VCrRuGa(110) surface [F-43m], 4.2 Å thin film by DFT (PBEsol) (remark: doubtful) -> net spin moment 0.56 μB/atom
Mn2Ir, (010)-cut slab, thickness t ≈ 7 Å by HSE06 hybrid DFT (remark: not the ground state) -> net spin moment 2.88 μB/atom
Ce2Pd2Cd(100) surface [P4/mbm], 3.8 Å thin film by DFT (PBEsol) -> net spin moment 0.47 μB/atom
MoFe2Pt3(101) surface [P4/mmm], 10.5 Å thin film by WC -> net spin moment 1.15 μB/atom
NiAlS2(110) surface [I-42d], 7.3 Å thin film by HSEsol -> net spin moment 0.25 μB/atom
Mn2Fe3(100) surface [C2/m], 11.5 Å thin film by DFT (PBEsol) -> net spin moment 1.90 μB/atom
Cs2KMoBr6 [Fm-3m] by LDA+SOC -> net spin moment 0.30 μB/atom
Mg2PbMnO6 [R3] by DD-RSH-CAM -> net spin moment 0.30 μB/atom
HfCrRuAl(110) surface [F-43m], 6.6 Å thin film by r2SCAN meta-GGA -> net spin moment 0.82 μB/atom
BaOsF6(11-20) surface [R-3m], 11.3 Å thin film by DFT (PBEsol) -> net spin moment 0.25 μB/atom
GdPd2Ga2Si [Cmmm] by DFT (PBEsol) -> net spin moment 1.16 μB/atom
MnAl6Si2(10-10) surface [P-62m], 5.9 Å thin film by optB86b-vdW -> net spin moment 0.14 μB/atom
Fe4Al3Si [P4/mmm] by r2SCAN meta-GGA -> net spin moment 0.24 μB/atom
Ca2CuFeO3S [P4/nmm], (100) surface, 9.4 Å film by HISS (remark: doubtful: the run may have ended in a false, metastable or unconverged electronic or spin state) -> net spin moment 0.54 μB/atom
europium oxybromide(100) surface [P4/nmm], 9.9 Å thin film by HSE06 hybrid DFT -> net spin moment 2.00 μB/atom
PdNi4, (100)-cut slab, ~7 Å slab cut parallel to the {211} planes of the cubic parent structure by DFT (PBEsol) -> net spin moment 0.60 μB/atom